Simulation summary

Formula & Space group & System & Functional & Remark & Result \\
\hline
amorphous mixed oxide of indium, gallium and zinc in the atomic proportions 4:1:1 & - & O atom (of those within 4 Å) whose 1s level changes most at an O vacancy (charge 0) & LAK ΔSCF on r2SCAN geometries & not checked against measurements; a learned potential made the glass; some sites may ionize in a larger cell; some sites aren't minima in HSE06; some sites include a lasting rearrangement of the glass & O 1s XPS binding-energy shift from the element's average in the defect-free film (mean over the 3 sites 3-fold coordinated by In) -0.34 eV; ΔEB(O 1s) averaged over the 3 sites with a first coordination shell of 3 In and 1 Zn, measured from the mean O value in the film without defects 0.03 eV; O 1s XPS binding-energy shift from the element's average in the defect-free film (mean over the 6 sites 4-fold coordinated by In) -0.05 eV \\
one Hf atom on free-standing single-layer 1H-MoS₂ with a lone substitutional Re on one Mo position & - & - & HSE06+rVV10 on r2SCAN+rVV10 geometries & the same calculation in r2SCAN+rVV10 missed its lab check & ΔETS for atom permeation, referenced to the gas-phase atom -2.78 eV; transition-state energy for passing through the sheet, relative to an adatom on the pristine sheet -0.15 eV \\
NiAl & Pm3̄m, #221 & randomly placed Pd atoms on Ni sites, Ni-site fraction 50%, overall site fraction 25.0/100 & DFT (PBEsol) & - & typical Ni–Ni nearest-neighbor distance 2.92 Å; typical interatomic distance from nickel to the closest palladium atom 2.93 Å; typical interatomic distance from nickel to the closest aluminum atom 2.49 Å; typical Pd–Pd nearest-neighbor distance 2.94 Å; typical interatomic distance from palladium to the closest aluminum atom 2.56 Å; typical Al–Al nearest-neighbor distance 2.83 Å \\
zinc-blende GaP & F-43m & Hf on Ga's site, in its lowest form at each charge & HSE06 hybrid DFT & not checked against measurements & relaxation volume at charge -1, Fermi level at the top of the valence band 10.7 Å^3; relaxation volume in charge state -1 with the Fermi level at the conduction band minimum 14.0 Å^3; biaxial strain coefficient of the formation energy ((001) plane, tensile strain positive) in charge state -1, Fermi energy at the valence-band maximum -67 meV/%; dE_f/dε (uniaxial stress ∥ [110], tensile ε > 0, q = -1, EF = E_VBM) -33 meV/% \\
isolated S adatom on the bare AlN(101̄0) surface & - & - & transition-state theory on rev-vdW-DF2 with r2SCAN+rVV10's prefactor & the same calculation in r2SCAN+rVV10 missed its lab check on barriers; assumes that the spin changes freely along the path & adatom hop rate per path along the second-easiest diffusion direction at 25 °C 2.7e-15 s⁻¹; adatom hop rate per path along the second-easiest diffusion direction at 100 °C 1.2e-09 s⁻¹; adatom hop rate per path along the second-easiest diffusion direction at 250 °C 0.0031 s⁻¹; adatom hop rate per path along the second-easiest diffusion direction at 400 °C 11 s⁻¹ \\
amorphous SiO2 with 4.1 Si-CH3 per nm² & - & one impact of a neutral 15 eV Ar atom, incident along the normal, aimed at a point 0.1 Å from the middle of the widest gap between the top atoms, on a line that passes 1.83 Å from O 1.7 Å below the top and 1.53 Å from O 2.5 Å below the top, slab at 0 K, at the moment of the greatest force on the projectile & r2SCAN meta-GGA & not checked against measurements; one trajectory, not a mean; a learned potential made the glass & E_pot − E_pot(slab at rest, projectile at ∞) 7.21 eV \\
thermal ALD of MoSi2 on Mo/Si-terminated tetragonal MoSi2(110) from Mo(PF3)6, then SiH3N(CH3)2 & - & doses: 10 Pa for 2 s then 100 Pa for 10 s, with 5 s purges & a mean-field microkinetic model on rev-vdW-DF2 (worse than guessing on published processes) & this model missed its lab check; no growth of MoSi2, with solid C favoured; that may be false, as this functional puts deposition too far uphill & net Mo gain per ALD cycle at a substrate temperature of 200 °C 0.00 atoms/nm²; net Si gain per ALD cycle at a substrate temperature of 200 °C 0.00 atoms/nm²; net Mo gain per ALD cycle at a substrate temperature of 300 °C 0.00 atoms/nm²; net Si gain per ALD cycle at a substrate temperature of 300 °C 0.00 atoms/nm²; net Mo gain per ALD cycle at a substrate temperature of 400 °C 0.00 atoms/nm²; net Si gain per ALD cycle at a substrate temperature of 400 °C 0.00 atoms/nm² \\
P atom occupying an Cu site in amorphous Cu₅₀Zr₅₀ & - & unweighted average over sites & r2SCAN meta-GGA & not checked against measurements; a learned potential made the glass; only 1 site gave a value; sites were chosen for an easy hop of the host's atom & Eb(solute–V_Cu), neighbouring pair, positive for attraction -0.07 eV; migration barrier into a neighboring Cu vacancy 0.46 eV \\